| Crystal | Case | Method | Remark | log10 of the reactive sticking coefficient at 300 °C, neglecting site blocking by the layer |
|---|---|---|---|---|
| reaction Ir(EtCp)(cod)* → Ir(cyclo[C(CHCH3)CHCHCHCH])(cod)* + H* on Ir(111) precovered with 1.2 (EtCp) per nm² | 1.61 nm² cell, cod: 1,5-cyclooctadiene | harmonic transition-state theory on optB88-vdW//rev-vdW-DF2 | the same calculation in rev-vdW-DF2 missed its lab check on clean surfaces' barriers; the barrier may be too high, as the path starts above the reactants' lowest state; any barrier to entering the layer is left out; may be too fast, as any rise to the separated fragments isn't counted | -0.4 |
| HCOOH* dissociation to HCOO* + H* on Br/Mo(110) with 5.3 Br atoms/nm² | supercell area of 1.12 nm² | harmonic transition-state theory on rev-vdW-DF2 | this method missed its lab check on clean surfaces' barriers; the layer rearranges into a higher form than its reference, and a lower one may exist; any barrier to entering the layer is left out | 0.0 |
| decomposition of surface-bound O₂ to 2 surface-bound oxygen atoms on Ru(101̄5) already carrying 8.9 O per nm² | supercell area of 1.35 nm² | harmonic transition-state theory on RPBE//rev-vdW-DF2 | the layer rearranges into a higher form than its reference, and a lower one may exist; the search may have missed a lower arrangement of the layer; any barrier to entering the layer is left out | -1.6 |
| breakdown of (CH₃)₂NNH₂* into N(CH₃)₂* and NH₂* on an Rh(111) surface carrying a preadsorbed N layer of 6.0 atoms per nm² | supercell area of 1.01 nm² | harmonic transition-state theory on optB88-vdW//rev-vdW-DF2 | the same calculation in rev-vdW-DF2 missed its lab check on clean surfaces' barriers; the layer has a lower arrangement that the search missed; the layer rearranges into a higher form than its reference, and a lower one may exist; any barrier to entering the layer is left out | 0.0 |
| the reaction HCl* → Cl* + H* on Al-terminated θ-CuAl2(001) precovered with 9.6 Cl per nm² | 1.46 nm² cell | harmonic transition-state theory on r²SCAN+rVV10//rev-vdW-DF2 | the same calculation in rev-vdW-DF2 missed its lab check on clean surfaces' barriers; the layer has a lower arrangement that the search missed; the surface itself rearranges; may include a further rebuilding of the surface; any barrier to entering the layer is left out | -3.5 |